Within r²SCAN, Al2 N5 Sc2 Y1 (C2/m) is found to have a lattice constant a of 5.422 Å, a lattice constant b of 15.74 Å, a lattice constant c of 5.415 Å, a density of 4.610 g/cm³, a mean distance to the nearest neighbour of 2.135 Å and a β of the conventional cell of 109.2 °. Within N12-SX, Al4 In2 P5 Sb1 (P3m1) (under biaxial strain of +1% in the (10-10) plane) is found to have a theoretical smallest direct gap of 1.328 eV. TiCo2IrSi5 (P3m1) (+0.5% biaxial strain in the (0001) plane) was studied in LDA, where its density of states within about 0.2 eV of the Fermi level equals 0.546 states/eV per atom. Within PBEsol, Sc3Au2Ga4 (C2/m) is found to have a density of states within about 0.2 eV of the Fermi level of 0.554 states/eV per atom. Within SevenNet-l3i5+D3(BJ) (machine-learned potential), NaScSn2O6 (P4/mmm) is found to have a formation energy of -1.9 eV per atom. Al1 Co1 Mn1 Ta1 (F-43m) was studied in PBEsol, where its bulk modulus equals 229 GPa. Ge3 Ni1 Y2 (P6/mmm) (under biaxial strain of +3% in the (11-20) plane) was studied in r²SCAN, where its strain normal to the (11-20) plane equals -1.473 %. Within PET-OMAD-S (machine-learned potential), Al2 Rh2 Sn1 (P-3m1) is found to have a bulk modulus of 146 GPa.